{"compound": "tantalum niobium phosphide TaNb2P5", "space_group": "Cmc21", "method": "PBEsol", "density of states within about 0.4 eV of the Fermi level [states/eV per atom]": 0.449}